Calculated properties

With transition-state theory on HSE06-D3(BJ)//r²SCAN+rVV10, we obtain for H2O adsorbed on a full inhibitor layer of butanethiol (bound by BuSH + OH* → C4H9S* + H2O; 3.0 per nm²) on hydroxylated m-ZrO2(-111) slab carrying 4.5 bridging OH per nm² (1.33 nm² cell) (remark: r2SCAN+rVV10 missed its lab check on layers' densities and losses) an Ea(molecular desorption, 250 °C) in the Arrhenius rate law of 0.77 eV, a log10(k_des/s⁻¹) for molecular desorption at 150 °C of 7.1, a log10(k_des/s⁻¹) for molecular desorption at 250 °C of 8.9, a log10(k_des/s⁻¹) for molecular desorption at 350 °C of 10.1 and a log10(k_des/s⁻¹) for molecular desorption at 450 °C of 10.9.